orthorhombic PtPd4Co2Mn in Fmm2 by DFT-r2SCAN -> E_form -0.2 eV per atom
InB3N2As2 in Pmm2 by RPA@r²SCAN -> E_form 0.3 eV per atom
triclinic Sn3Mg4GeSb8 in P1 by DFT-PBEsol -> E_form -0.1 eV per atom
RbMgAuTe2 in Cmme by DFT-r2SCAN -> E_form -0.9 eV per atom
IrRu7 in Fm-3m by DFT-PBEsol -> E_form 0.1 eV per atom
ScCoBC in Pmm2 by r²SCAN+rVV10 -> E_form -0.3 eV per atom
tetragonal CSe2 in P42/mnm by optB88-vdW -> E_form 0.7 eV per atom
InAl2As3 in Cc by DFT-HSE06 -> E_form -0.5 eV per atom
rhombohedral CdHg4S3Se2 in R3m by DFT-PBEsol -> E_form -0.1 eV per atom
orthorhombic HfBa2OS3 in Immm by AM05 -> E_form -2.5 eV per atom
Ti5Zr in Amm2 by vdW-DF2 (remark: doubtful: it includes the strain energy of another functional's geometry) -> E_form 0.0 eV per atom
tetragonal Ir2Nb3 in P4/mmm by DFT-PBEsol -> E_form -0.4 eV per atom